Computed values

formula	system	method	remark	cation–anion polar displacement along the film normal in cation plane 13 [Å]	cation–anion polar displacement along the film normal in cation plane 14 [Å]	cation–anion polar displacement along the film normal in cation plane 15 [Å]	cation–anion polar displacement along the film normal in cation plane 16 [Å]	cation–anion polar displacement along the film normal in cation plane 17 [Å]
(001)-oriented SrRuO3/P4mm-BaTiO3/SrRuO3 heterostructure with RuO2-terminated electrodes under short-circuit boundary conditions	17 cation planes thick, ending in BaO, cubic perovskite SrRuO3 strained to fit the film, abrupt single-domain model, with Pb in place of all the outermost cations at its top interface, polarized toward the top interface, planes counted from the interface that the polarization points away from	r²SCAN+rVV10	not checked against measurements	0.07	0.09	0.07	0.08	0.08